crystal; symmetry; case; method; remark; calculated bandgap [eV]
MnNbS4; P-6m2; -; PBE+D3(BJ); not the ground state; 0.00
SrPbF4; P4/mmm; on the lattice of SrCaF4; HSE06; -; 5.41